Formula & Symmetry & System & Functional & Remark & Work function [eV] \\
\hline
Pt₃Ni & - & (100) film, about 8 Å thick, with W for the outermost Ni & HISS & doubtful: a missing or small moment may come from starting with too little spin, or none & 5.5 \\
cubic Hf₂MnRh(110) surface & Fm3̄m, cubic & 6.7 Å film & r2SCAN & - & 4.2 \\
tetragonal MoAl₄(110) surface & I4/m, tetragonal & 9.3 Å film & r2SCAN & - & 4.1 \\
MgTiCuIn & - & (110) film, about 11 Å thick, with Al for the outermost In & HSE06 & doubtful & 3.9 \\
tetragonal Co₅Pd(110) surface & P4/mmm, tetragonal & 5.4 Å film & PBEsol & - & 4.9 \\
orthorhombic LaRhGe₂(001) surface & Cmcm, orthorhombic & 6.5 Å film & r2SCAN & - & 3.9 \\
tetragonal Ta₂NbRu₂Cu(110) surface & P4mm, tetragonal & 6.4 Å film & HSE12s & - & 4.4 \\
tetragonal CaPb(110) surface & P4/mmm, tetragonal & 12.6 Å film & PBEsol & - & 3.3 \\
monoclinic Zr₃CoBi(100) surface & P2₁/m, monoclinic & 13.5 Å film & AM05 & - & 3.2 \\
CoPt2Ni & Pmm2 & (110) surface, 4.3 Å film & r2SCAN & - & 5.3 \\
HfPdCu & I4mm & (110) surface, 11.9 Å film & HISS & - & 4.4 \\
tetragonal SrAu₅Zn(100) surface & I4̄m2, tetragonal & 10.7 Å film & HSE06 & - & 4.4 \\